Calculated properties

| compound | space group | theory | remark | result |
|---|---|---|---|---|
| InGaSb2(100) [zincblende (110)] on top of ZnAs2(010) | - | r2SCAN+rVV10 | - | work of separation 0.543 J/m²; shortest distance across 2.59 Å; interface dipole -0.462 eV |
| PdSi(101) on top of KErS2(10-14), lattice match 2 | - | r2SCAN+rVV10 | this method failed a lab check: work of separation | work of separation 0.941 J/m² |
| BaCu2Se2(100) on top of BaSnO3(100) | - | r2SCAN+rVV10 | - | work of separation 1.45 J/m²; shortest distance across 2.60 Å; interface dipole 0.0801 eV |
| Ta2Si | No. 140 | DFT (r2SCAN) | - | net magnetic moment 0.00 μB/atom |
| Nb(100) on top of SiC2N4(100), lattice match 3 | - | r2SCAN+rVV10 | - | shortest distance across 1.99 Å |
| vertical PtSeTe/PdSe2 heterostructure of monolayers | - | HSE06 with r2SCAN's spin-orbit shift | - | computed lower sheet's gap 2.25 eV; computed upper sheet's gap 1.13 eV |
| P63/m PrBr3(10-11) on F-43m GaAs(100), fit 4 | - | r2SCAN+rVV10 with HSE06 band edges | 4f levels left out | valence offset (film less substrate) -2.73 eV; conduction offset (film less substrate) 0.273 eV |
| Os(0001) on top of La2SiO5(100) | - | r2SCAN+rVV10 | this method failed a lab check: a work of adhesion's change between two substrates | work of separation 0.970 J/m²; work of adhesion (at most twice the metal's surface energy) 0.973 J/m²; contact angle 137 degrees |
| P-6m2 MoC(11-20) on R-3m B(10-11) | - | r2SCAN+rVV10 | this method failed a lab check: work of separation | work of separation 4.31 J/m² |
| Re(0001) on top of LiYF4(112) | - | r2SCAN+rVV10 with HSE06 band edges | - | electron barrier 4.09 eV |
| Fm-3m HoTe(100) on P4/nmm ThOSe(001) | - | r2SCAN+rVV10 | this method failed a lab check: work of separation | work of separation 0.639 J/m² |
| Si0.71875Ge0.21875Sn0.0625/Ge0.59375Si0.40625 interface, coherently strained to (001)-oriented Si | - | HSE06 with spin–orbit coupling | - | electron barrier from the first layer into the second 0.152 eV; hole barrier from the first layer into the second -0.158 eV; computed first layer's gap 0.720 eV; computed second layer's gap 0.713 eV |